Computed values

Compound, Method, Interlayer binding energy [meV/Å²], Interlayer separation [angstrom], Interfacial dipole [eV]
MoSTe/MoSeS heterobilayer, r2SCAN+rVV10, 18.11, 3.627, -0.179
ZrSeS on Mo0.75W0.25S2, r2SCAN+rVV10, 15.76, 3.313, 0.048
WSTe/PdS2 heterobilayer, r2SCAN+rVV10, 17.05, 3.494, -0.08
HfS3/WSSe heterobilayer, r2SCAN+rVV10, 17.71, 3.499, 0.014
PtSTe/HfSe2 heterobilayer, r2SCAN+rVV10, 14.62, 3.642, -0.17
Bi2Te3/MoS2 heterobilayer, r2SCAN+rVV10, 15.44, 3.49, -0.084
HfNCl/PtSe2 heterobilayer, r2SCAN+rVV10, 12.91, 3.46, -0.104
TeO2/WS2 heterobilayer, r2SCAN+rVV10, 16.54, 3.122, -0.064
CdI2/BiI3 heterobilayer, r2SCAN+rVV10, 8.86, 3.81, -0.019
WTeS/MoSe2 heterobilayer, r2SCAN+rVV10, 17.60, 3.433, 0.044
Mo0.75W0.25Te2/MoSeTe heterobilayer, r2SCAN+rVV10, 17.17, 3.915, 0.037
PtSeTe/Mo0.5W0.5Se2 heterobilayer, r2SCAN+rVV10, 15.86, 3.663, -0.076
GaS/SnS heterobilayer, r2SCAN+rVV10, 14.90, 3.476, -0.053